DFT results

orthorhombic In7P5As2 (No. 44), Imm2 chemical order, 48% hetero-pairs | PBEsol | mass density: 5.022 g cm⁻³ | average distance from each atom to its closest neighbor: 2.557 Å | a: 4.202 Å | unit cell dimension b: 29.40 Å | c: 5.934 Å
Ni3Si (Pm-3m), +1.2% biaxial strain in the (111) plane | PBE | average volume per atom: 11 Å^3/atom
fcc iron (No. 225) | PBE (remark: not the ground state) | density of states N(E) averaged over approximately EF ± 0.2 eV: 1.479 states/eV per atom | Fermi-surface average of vF: 3.750 10⁵ m/s | spin polarisation of the electronic states near the Fermi level: 15.55 % | Voigt–Reuss–Hill shear modulus: 138.7 GPa | VRH-averaged elastic modulus E: 340.9 GPa | c11: 333.7 GPa; vs expt.: Young's modulus 120 GPa (austenite (fcc), 1185 K, dynamic technique), C11 154 GPa (γ (fcc), single crystal, 1428 K, adiabatic, approximate); Fe (Im-3m): shear modulus 80 GPa (99.9+% purity)
Li3AsO4 (Pmn21), +1.2% uniaxial strain along [001] | optB88-vdW | CBM effective mass: 0.62 m_e
CoV2P2O10 (P21/c) | PBE+U | largest on-site spin moment: 2.720 μB
orthorhombic CsGeI2Br (No. 47), +2% biaxial strain parallel to (001), zero out-of-plane strain | r2SCAN | CBM effective mass: 0.22 m_e
GeSi2N4 (Pm), +0.8% uniaxial strain along [100] | PBEsol | a: 7.825 Å | unit cell dimension b: 2.964 Å | c: 7.759 Å | mass density: 3.942 g cm⁻³ | average distance from each atom to its closest neighbor: 1.756 Å | minimum first-shell distance around N: 1.722 Å
tetragonal Sn4SeTe3 (No. 123), biaxial ε∥ = -3%, (001) plane | PBEsol | a: 4.255 Å | c: 12.46 Å | mass density: 6.893 g cm⁻³ | average distance from each atom to its closest neighbor: 3.003 Å | minimum first-shell distance around Te: 3.009 Å | longest center-to-vertex distance in the Te coordination polyhedron: 3.240 Å
RuNiBi2 (P-3m1), +1.6% biaxial strain in the (0001) plane | PBE | out-of-plane strain ε⊥ for the (0001) orientation: -1.401 %
VOCl, sheet, -2.4% biaxial strain in its plane | LDA | density of states N(E) averaged over approximately EF ± 0.2 eV: 1.052 states/eV per atom | spin polarisation of the electronic states near the Fermi level: 99.97 % | largest on-site spin moment: 1.453 μB
monoclinic tungsten titanium vanadium oxide WTiV2O8 (No. 12), +4.5% [100] uniaxial strain | PBE | net spin moment: 0.3 μB/atom
HoOs2Sn2 (I4/mmm), at 1 GPa | PBEsol | ΔV/V: -0.826 %
Bi2MnFeO6 (R3) | RPBE (remark: doubtful: it includes the strain energy of another functional's geometry) | formation energy: -0.9 eV atom⁻¹
6H-zinc selenide (No. 186), -1.5% [1-100] uniaxial strain | PBEsol | average lateral strain: 0.454 %
monoclinic hafnium zirconium nitride HfZrN2 (No. 12), +1.5% [001] uniaxial strain | PET-MAD-S 1.6 (machine-learned potential) | ΔE vs. the undeformed cell: 3.664 meV/atom | uniaxial stress (tension positive): 6.464 GPa
tetragonal chromium manganese aluminum nitride CrMn2AlN (No. 123), at the lattice parameters of CrMn2GaN | PBE | net spin moment: 0.5 μB/atom
hexagonal Ge3Sn3N8 (No. 174) | LDA | CBM effective mass: 0.17 m_e
beta-MgPd3 (Pm-3m) | PBEsol | bulk modulus B0: 152 GPa
rock-salt ScN (Fm-3m), +1.2% biaxial strain in the (001) plane | LAK | ΔE vs. the undeformed cell: 2.805 meV/atom | average in-plane stress (tensile positive): 4.595 GPa
InBi (Pmmn), -1% biaxial strain in the (001) plane | PBEsol | longest center-to-vertex distance in the In coordination polyhedron: 3.401 Å | out-of-plane strain ε⊥ for the (001) orientation: 0.901 %
perovskite potassium zinc fluoride, +2% [001] uniaxial strain | PBE (remark: doubtful) | direction-averaged hole mass mh (harmonic mean): 1.101 m_e
orthorhombic magnesium selenate (No. 63), biaxial ε∥ = +3%, (001) plane | PBE | average volume per atom: 13 Å^3/atom
tetragonal Zn3SeTe2 (No. 119), +2.4% [001] uniaxial strain | PBEsol (remark: without LO-TO splitting) | highest-frequency Γ mode without LO–TO splitting: 206 cm-1
Ag2GaAlS4 (I-4), +2.4% biaxial strain in the (001) plane | PBE | computed minimum direct energy gap: 1.473 eV
hexagonal cadmium sulfide (No. 186), at the lattice parameters of CdSe | PBEsol | average distance from each atom to its closest neighbor: 2.635 Å | average distance from the S site to its 4 nearest neighbors: 2.638 Å
W2TeS6O3 (Cmmm) | HSE06 | computed Eg: 0.0 eV
orthorhombic barium strontium zirconium oxide Ba3SrZr2O8 (No. 38) | SevenNet-l3i5 (machine-learned potential) | average volume per atom: 17 Å^3/atom
trigonal aluminum scandium oxide AlScO3 (No. 156) | LDA | CBM effective mass: 0.45 m_e
tetragonal Hf2Si2PBr (No. 99) | PET-OMAD-S (machine-learned potential) (remark: without LO-TO splitting) | highest-frequency Γ mode without LO–TO splitting: 345 cm-1
germanium selenide, 2D slab | PBE | ionisation energy: 4.5 eV
orthorhombic indium gallium sulfide InGaS2 (No. 23) | PBEsol | formation energy: -0.5 eV atom⁻¹
rhombohedral tin zirconium nitride SnZr5N8 (No. 166) | MACE-MPA-0 (machine-learned potential) | formation energy: -1.2 eV atom⁻¹